Relaxed structures from a DFT study of atomic Cl adsorbed on Si-terminated CoSi2(111) precovered with 1.3 iPr-amd per nm²

They can include metastable forms and reference structures, such as a clean host or a free molecule. Learned potentials proposed many of the starting structures, and made any amorphous part.

A slab (C16Co48H34N4Si96), relaxed in rev-vdW-DF2 with the first 72 atoms held:
198
Lattice="13.1029 0 0 -6.5515 11.3475 0 0 0 27.5" pbc="T T F"
Si 4.368 0 6
Si 10.919 0 6
Si 1.092 1.891 6
Si 7.643 1.891 6
Si -2.184 3.783 6
Si 4.368 3.783 6
Si 1.092 5.674 6
Si 7.643 5.674 6
Si -2.184 7.565 6
Si 4.368 7.565 6
Si -5.46 9.456 6
Si 1.092 9.456 6
Co 2.184 0 6.772
Co 8.735 0 6.772
Co -1.092 1.891 6.772
Co 5.46 1.891 6.772
Co 2.184 3.783 6.772
Co 8.735 3.783 6.772
Co -1.092 5.674 6.772
Co 5.459 5.674 6.772
Co -4.368 7.565 6.772
Co 2.184 7.565 6.772
Co -1.092 9.456 6.772
Co 5.459 9.456 6.772
Si 0 0 7.544
Si 6.551 0 7.544
Si 3.276 1.891 7.544
Si 9.827 1.891 7.544
Si 0 3.783 7.544
Si 6.551 3.783 7.544
Si -3.276 5.674 7.544
Si 3.276 5.674 7.544
Si 0 7.565 7.544
Si 6.551 7.565 7.544
Si -3.276 9.456 7.544
Si 3.276 9.456 7.544
Si 2.184 0 9.088
Si 8.735 0 9.088
Si -1.092 1.891 9.088
Si 5.46 1.891 9.088
Si 2.184 3.783 9.088
Si 8.735 3.783 9.088
Si -1.092 5.674 9.088
Si 5.459 5.674 9.088
Si -4.368 7.565 9.088
Si 2.184 7.565 9.088
Si -1.092 9.456 9.088
Si 5.459 9.456 9.088
Co 0 0 9.861
Co 6.551 0 9.861
Co 3.276 1.891 9.861
Co 9.827 1.891 9.861
Co 0 3.783 9.861
Co 6.551 3.783 9.861
Co -3.276 5.674 9.861
Co 3.276 5.674 9.861
Co 0 7.565 9.861
Co 6.551 7.565 9.861
Co -3.276 9.456 9.861
Co 3.276 9.456 9.861
Si 4.368 0 10.633
Si 10.919 0 10.633
Si 1.092 1.891 10.633
Si 7.643 1.891 10.633
Si -2.184 3.783 10.633
Si 4.368 3.783 10.633
Si 1.092 5.674 10.633
Si 7.643 5.674 10.633
Si -2.184 7.565 10.633
Si 4.368 7.565 10.633
Si -5.46 9.456 10.633
Si 1.092 9.456 10.633
Si 6.565 0.029 12.185
Si 3.274 1.897 12.176
Si 9.844 1.863 12.185
Si -0.029 3.785 12.185
Si 6.558 3.779 12.17
Si -3.273 5.668 12.176
Si 3.289 5.703 12.185
Si 6.568 7.537 12.185
Si -0.001 7.57 12.176
Si -3.304 9.459 12.185
Si 3.282 9.453 12.17
Si -6.548 11.342 12.176
Co 4.366 0.001 12.918
Co 1.088 1.897 12.917
Co 4.371 3.791 12.925
Co 1.09 5.675 12.918
Co -2.188 7.571 12.916
Co 1.095 9.465 12.925
Co 7.671 1.923 12.977
Co 10.881 3.775 12.97
Co 7.672 5.636 12.971
Co 4.396 7.596 12.977
Co 7.605 9.449 12.971
Co 4.396 11.31 12.972
Si 2.179 0.005 13.693
Si 5.46 1.899 13.676
Si 12.012 1.886 13.695
Si 2.181 3.794 13.687
Si -1.097 5.679 13.692
Si 5.469 5.668 13.677
Si 2.185 7.573 13.676
Si 8.736 7.56 13.695
Si -1.095 9.468 13.687
Si 2.193 11.341 13.677
Si 8.739 3.773 13.839
Si 5.463 9.447 13.839
Si 4.354 0.004 15.222
Si 1.102 1.921 15.208
Si 4.34 3.789 15.24
Si 1.079 5.677 15.222
Si -2.174 7.595 15.207
Si 1.064 9.463 15.24
Si 7.633 1.937 15.305
Si 10.896 3.789 15.281
Si 7.664 5.607 15.286
Si 4.356 7.611 15.305
Si 7.62 9.463 15.281
Si 4.388 11.281 15.287
Co 8.72 0.004 15.949
Co 5.444 5.678 15.948
Co 2.175 0.001 15.993
Co 5.437 1.901 15.953
Co 12.002 1.895 15.988
Co 2.165 3.793 15.995
Co -1.101 5.675 15.992
Co 2.161 7.575 15.953
Co 8.726 7.569 15.988
Co -1.111 9.467 15.995
Co 8.739 3.786 16.409
Co 5.462 9.459 16.409
Si 6.525 0.013 16.633
Si 0.045 0.112 16.628
Si 9.858 1.791 16.596
Si 3.25 5.687 16.633
Si -3.231 5.785 16.626
Si 6.582 7.465 16.595
Si 3.256 1.892 16.659
Si 0.008 3.787 16.676
Si -0.021 7.566 16.657
Si -3.268 9.46 16.676
Si 6.475 3.792 16.756
Si 3.198 9.467 16.757
H 10.842 3.785 18.233
H 7.566 9.451 18.235
H 4.474 3.714 18.371
H 1.197 9.384 18.37
N 8.806 3.742 18.453
N 5.53 9.409 18.453
N 6.501 3.752 18.569
N 3.224 9.422 18.569
C 10.158 3.767 19.095
C 6.881 9.432 19.096
C 5.171 3.739 19.23
C 7.701 3.696 19.19
C 1.893 9.406 19.229
C 4.424 9.362 19.19
H 8.303 0.22 19.32
H 0.242 0.257 19.337
H 10.275 1.595 19.311
H -3.028 5.94 19.335
H 5.031 5.9 19.317
H 7.003 7.26 19.311
H 5.195 1.579 19.461
H 1.918 7.246 19.457
C 10.549 2.503 19.872
C -2.633 5.059 19.866
H -1.539 5.178 19.921
C 7.272 8.168 19.873
C -5.912 10.725 19.869
H -4.819 10.846 19.924
C 4.866 2.465 20.025
H 11.646 2.492 19.982
C 4.835 5.037 19.971
C 1.588 8.131 20.022
H 8.368 8.161 19.987
C 1.557 10.703 19.973
H 3.776 2.387 20.161
H 3.761 5.037 20.218
H 0.497 8.052 20.155
H 0.483 10.702 20.221
C 7.73 3.513 20.686
C 4.453 9.176 20.686
H 7.684 2.438 20.92
H 10.106 2.439 20.875
H 10.079 5.076 20.894
H 5.393 5.172 20.91
H 4.411 8.101 20.917
H 6.826 8.104 20.875
H 6.8 10.74 20.896
H 2.115 10.836 20.912
H 5.328 2.449 21.021
H 2.048 8.113 21.019
H 8.637 3.918 21.132
H 5.358 9.584 21.133
H 6.873 3.995 21.161
H 3.593 9.654 21.16
